{"compound": "Rb2InBrCl2", "space_group": "I4/mmm", "method": "optB86b-vdW", "heat of formation [eV per atom]": -1.65}
{"compound": "La2Sr3Br12", "space_group": "P-3", "system": "temperature: 300", "method": "Boltzmann equation in PET-MAD, on a structure that the potential relaxed and DFT didn't", "ratio of coherences' conductivity κ_C to total lattice thermal conductivity at 300 K (Boltzmann equation, machine-learned force field) [%]": 32, "four-phonon scattering rate normalized to the total rate for heat-carrying phonons at 300 K (BTE with MLP force constants) [%]": 6, "MLIP-BTE mean free path Λ_50 at 50% thermal conductivity accumulation at 300 K [nm]": 10.4}
{"compound": "CaBa3Br8", "space_group": "P-43m", "method": "HSE06", "calculated smallest valence-to-conduction band separation at the same k-point [eV]": 5.51}
{"compound": "IrSrN", "space_group": "P42/mmc", "method": "r2SCAN+D3", "heat of formation [eV per atom]": -0.74}